Calculated properties

- K4ZnSb2 in R-3m, +1% biaxial strain parallel to (10-10): DD-RSH-CAM calculated electronic band gap 1.95 eV
- Au5Pt in P4/mmm: LDA density of states within about 0.2 eV of the Fermi energy 0.362 states/eV per atom